Calculated properties

When an O atom (bonded to 1 In, 1 Ga and 1 Zn at 1.88 to 2.05 Å) in amorphous InGaZnO₄ generated with a cooling rate of 3 K/ps (defect-free, quenched sample 6) is calculated with LAK on r2SCAN geometries (remark: such values missed their lab check; a learned potential made the glass), the quadrupole coupling C_Q of ¹⁷O is 5.51 MHz.
We ran r2SCAN+rVV10 on monoclinic HfO₂, space group P21/c, anion-doped with carbon (1.56% of anion sites) and containing 1.56% compensating oxygen vacancies (stress-free, Hf32CO62 cell) and found that its density is 10.121 g/cm³ and its effective polar phonon frequency is 348 cm-1.
We ran RPBE on r2SCAN+rVV10 geometries on a shorted capacitor of tetragonal (P42/nmc) ZrO2 (100) between Rh(110) electrodes (8 cation planes thick, clamped to the polar phase's lattice, pseudocubic indices, fourfold axis in the plane along the polar phase's long axis, fcc Rh strained to fit the film, abrupt single-domain model) (remark: the same calculation in HSE06 missed its lab check) and found that its electron barrier (mean of both interfaces) is 1.56 eV and its hole barrier (mean of both interfaces) is 2.57 eV.
We ran rev-vdW-DF2 on MoI₄ adsorbed on the Mo(110) surface precovered with 3.6 × 10^14 C₂H₅/cm² (1.12 nm² cell) (remark: this method missed its lab check on clean surfaces; an adsorbed state may be short-lived; it may split as it lands) and found that its adsorption energy (negative if bound) is -5.27 eV.
We ran DD-PBE0 on HSE06 geometries on an Al–Te defect pair (Al_Si–Te_Si) in diamond cubic silicon in Fd-3m (charge 0, spin 1/2, about C3v symmetry, nucleus: Te with 3 Si at 2.62 Å and 1 Al at 2.69 Å, part of the defect, 2.62 Å from the atom with the most spin) (remark: the cell is far too small for this state) and found that its net spin on the atom (in its Voronoi cell) is 0.028 electrons.
When a substitutional Ti impurity at the Zn site in tetragonal zinc orthostannate in P4₁22 (on the 4a site with 6 O neighbours at a mean 2.13 Å) is calculated with DD-RSH-CAM, the distance from the Ti atom to its nearest neighbour, O (charge +2) is 1.87 Å, the displacement of the Ti atom from the lattice site (charge +2) is 0.04 Å, the distance from the Ti atom to its nearest neighbour, O (charge +1) is 2.02 Å and the displacement of the Ti atom from the lattice site (charge +1) is 0.04 Å.
When SiH₄* → SiH₃* + H* on F-precovered, Si-terminated NbSi₂(10-12) (16.3 F/nm²) (1.53 nm² cell) is calculated with rev-vdW-DF2 (remark: this method missed its lab check on clean surfaces' barriers; the layer has a lower arrangement that the search missed; the surface itself rearranges; the layer rearranges into a higher form than its reference, and a lower one may exist; may include a further rebuilding of the surface; it binds differently on the clean surface), the energy of the transition state less that on the clean surface, both relative to the gas is 2.19 eV.
We ran DFT (LDA) on a sliding vdW homobilayer of GaSe (0° twist, initial stacking AbbA BccB, final stacking AbbA CaaC) (under a vertical pressure of 1 GPa, sites lettered from the bottom, anions in capitals) (remark: not checked against measurements) and found that its energy of a shear domain wall (Frenkel-Kontorova model) is 0.903 eV/nm, its energy of a tensile domain wall (Frenkel-Kontorova model) is 1.460 eV/nm and its width of a tensile domain wall (Frenkel-Kontorova model) is 5.29 nm.
When a substitutional Rh impurity at the Cd site in greenockite (cadmium sulfide) (with the pure elements as reservoirs) is calculated with rev-vdW-DF2 with HSE06 band edges (remark: not checked against measurements), the formation energy with Fermi level in mid gap is 2.53 eV and the most stable charge with Fermi level in mid gap is 0.00 e.
When the substitution of H₂O in [Fe(H₂O)₆]²⁺ by Br⁻ to give [FeBr(H₂O)₅]⁺ in water is calculated with LC-ωPBE-D3(BJ)/SMD//B3LYP-D4 with no outer waters (remark: the same calculation in ωB97M-V/SMD missed its lab check; the method's mean absolute error on like measurements is 10.4 log units), the log10 of the binding constant at 25 °C is 6.8.
When the reaction Al(N(CH3)2)3* → Al(N(CH3)2)2* + N(CH3)2* on Al-terminated θ-CuAl2(001) precovered with 6.6 I per nm² (1.83 nm² cell) is calculated with harmonic transition-state theory on rev-vdW-DF2 (remark: this method missed its lab check on clean surfaces' barriers; the surface itself rearranges; only an estimate, as no saddle converged; may be too fast, as any rise to the separated fragments isn't counted; further bonds break past the saddle), the log10 of the forward rate constant in s⁻¹ (200 °C) is -27.6, the log10 of the forward rate constant in s⁻¹ (300 °C) is -20.4, the log10 of the forward rate constant in s⁻¹ (400 °C) is -15.4 and the log10 of the reaction probability per collision from the gas (300 °C, if the layer doesn't block it) is -31.4.
We ran HISS + one-dimensional multiphonon theory with HSE06 coupling on a substitutional Os impurity at the Ga site in ZB gallium arsenide (net spin 0 μB at charge +1 and 1 μB at charge 0) (remark: from an extrapolated curve; other routes probably dominate; such values missed their lab check badly, and real capture can be far faster) and found that its direct multiphonon capture cross-section at 300 K (electron capture at charge +1) is 2.5e-24 cm².
We ran ωB97M-V//r2SCAN+rVV10 on the reaction Zr* + 4 F* + 4 SiBr4(g) → Zr vacancy + ZrBr4(g) + 4 SiFBr3(g) at a top Zr atom (originally bonded to 6 F) on beta-ZrF₄ (-111) (1.80 nm² cell) (remark: r2SCAN+rVV10 missed its lab check on which materials etch) and found that its overall reaction energy per atom removed is 1.45 eV.
We ran HSE06-D3(BJ)//r2SCAN+rVV10 on the reaction OH* + NH3 → NH2* + H2O (surface group's replacement) on hydroxylated wz-ZnO(0001) with 5.6 bridging OH per nm² (1.08 nm² cell) (remark: not checked against measurements; the polar slab has an unscreened field; the product isn't quite the equation's) and found that its activation barrier (from the adsorbed state) is 0.41 eV, its transition-state energy (relative to the separated reactants) is -0.78 eV, its reverse barrier (from the adsorbed products) is 0.01 eV and its overall barrier (largest rise from any state to a later one, desorption included) is 1.52 eV.
We ran hybrid DFT (HSE06) on a Ge–N defect pair (Ge_Ga–N_O) in monoclinic gallium oxide (charge +1, spin 1/2, on the Ga site with 4 O at a mean 1.84 Å and the O site with 3 Ga at a mean 1.87 Å, about C1 symmetry, nucleus: Ga with 3 O at 1.83 to 1.86 Å and 1 N at 1.91 Å, 1.91 Å from the atom with the most spin) and found that its quadrupole coupling eQVzz/h of ⁶⁹Ga is 16.8 MHz, its field-gradient asymmetry η is 0.44, its net spin on the atom (in its Voronoi cell) is -0.003 electrons, its net s spin on the atom (in its PAW sphere) is -0.006 electrons, its net p spin on the atom (in its PAW sphere) is -0.010 electrons and its net d spin on the atom (in its PAW sphere) is 0.007 electrons.
We ran HSE06 on r2SCAN geometries on an O atom (bonded to 2 In and 2 Zn; 2.41 Å from the defect) at interstitial H (charge -1; as H on metal; nearest metals Zn at 1.6 Å, Zn at 1.9 Å, In at 2.0 Å, Zn at 2.2 Å and In at 3.4 Å) in amorphous mixed oxide of indium, gallium and zinc in the atomic proportions 5:1:6 (remark: such values missed their lab check; a learned potential made the glass; usually not the lowest form at this charge) and found that its quadrupole coupling C_Q of ¹⁷O is 2.71 MHz.
We ran hybrid DFT (HSE06) on a substitutional Au impurity at the Si site in beta-silicon carbide (3C polytype, charge 0, spin 3/2, about Td symmetry, nucleus: C with 3 Si at 1.85 Å and 1 Au at 2.12 Å, 2.12 Å from the atom with the most spin, mean of 4 alike) and found that its isotropic ¹³C hyperfine coupling a is 12.1 MHz, its axial ¹³C hyperfine coupling b (A∥ = a + 2b) is 10.8 MHz, its net spin on the atom (in its Voronoi cell) is 0.396 electrons, its net s spin on the atom (in its PAW sphere) is 0.012 electrons and its net p spin on the atom (in its PAW sphere) is 0.210 electrons.
We ran harmonic transition-state theory on r2SCAN+rVV10//rev-vdW-DF2 on the reaction AlClI₂* → AlI₂* + Cl* on Al/Co-terminated CoAl(110) precovered with 6.6 Cl per nm² (0.91 nm² cell) (remark: the same calculation in rev-vdW-DF2 missed its lab check on clean surfaces' barriers; the energy of spin polarization is rev-vdW-DF2's; the program warned about an electronic state; the layer rearranges into a higher form than its reference, and a lower one may exist; any barrier to entering the layer is left out; no saddle was found on the path; the slab's lower magnetic state isn't used; may be too fast, as any rise to the separated fragments isn't counted) and found that its log10 of the reaction probability per collision from the gas (300 °C, if the layer doesn't block it) is -1.6.
We ran hybrid DFT (HSE06) on a La–La defect pair (La_Hf–La_Hf) in zircon-type hafnium silicate (charge 0, spin 1, about C1 symmetry, nucleus: O with 1 Si at 1.60 Å, 1 Hf at 2.11 Å and 1 La at 2.52 Å, 7.0 Å from the atom with the most spin) (remark: the defect's images may have set the spin's place) and found that its principal ¹⁷O hyperfine value (smallest in size) is 8.36 MHz, its principal ¹⁷O hyperfine value (middle in size) is 8.77 MHz, its principal ¹⁷O hyperfine value (largest in size) is -36.3 MHz and its core-polarization part of the isotropic ¹⁷O hyperfine coupling is 12.7 MHz.
When a substitutional Cr impurity at the Al site in wurtzite aluminum nitride (charge +2, spin 1/2, about Cs symmetry, nucleus: Cr with 4 N at 1.79 to 1.81 Å, part of the defect and with the most spin) is calculated with PBEsol on HSE06 geometries, the net spin on the atom (in its Voronoi cell) is 0.949 electrons.
When an O atom (neighbours Ga at 1.88 Å (which has 4 O), Zn at 1.97 Å (4 O), In at 2.22 Å (6 O), Ga at 2.26 Å (5 O); 3.1 Å from the defect) at an O vacancy holding two H (charge 0; as two H on metals; the missing O was bonded to 2 Ga and 2 Zn; nearest metals Zn at 1.9 Å, Ga at 2.0 Å, Ga at 2.1 Å, Zn at 2.4 Å and Zn at 3.4 Å) in amorphous mixed oxide of indium, gallium and zinc in the atomic proportions 1:3:2 is calculated with r2SCAN ΔSCF (remark: not checked against measurements; a learned potential made the glass), the core-level O 1s binding-energy shift (relative to its element's mean in the defect-free film) is -0.02 eV.
When heavily silicon-doped BAs (F-43m, 2.3×10²¹ dopant atoms/cm³ on 6.25% of the boron sites) (periodic array of neutral dopants, at the undoped r2SCAN lattice, no spin-orbit coupling) is calculated with LAK on r2SCAN geometries (remark: not checked against measurements; the Fermi level is uncertain), the Fermi level above the conduction band edge is 0.437 eV.
We ran LAK on r2SCAN geometries on an O atom (bonded to 1 Ga and 3 Zn; 3.86 Å from the defect) at an O vacancy (charge +2; the missing O was bonded to 3 Ga; nearest metals Ga at 2.5 Å, Ga at 3.3 Å, Zn at 3.3 Å, Zn at 3.4 Å and Ga at 3.5 Å) in amorphous oxide of Ga and Zn in the atomic ratio 2:1 (remark: such values missed their lab check; a learned potential made the glass; includes a lasting rearrangement of the glass; the sign means little, as η is near 1) and found that its quadrupole coupling C_Q of ¹⁷O is 0.71 MHz.
We ran r2SCAN+rVV10 on the band of the rock of CH3 bonded to N (mixed with the antisymmetric deformation of CH3 bonded to N; the highest in wavenumber of 3 such; 3 modes per cell) at the reacting site after the step Zn-O-H* + Hf(NMe2)4 → Zn-O-Hf(NMe2)3* + HNMe2 (earlier: ZnMe2 binds at O-H and loses Me as CH4, then H2O replaces the grafted group's Me with OH, releasing CH4) on α-cristobalite SiO₂(101) surface with 4.9 single silanol groups per nm² (1.6 nm² cell) (remark: not checked against measurements; the product may have lower forms) and found that its infrared intensity (per cell, field normal to the surface) is 21 km/mol.